Simulation summary

## V-W-Mo compound VWMo in P3m1
revTPSS results
net magnetic moment μ: 0.00 Bohr magnetons per atom

## La-Mg-In compound La6MgIn in P4/mmm
r2SCAN results
formation energy from the elements: -0.21 eV per atom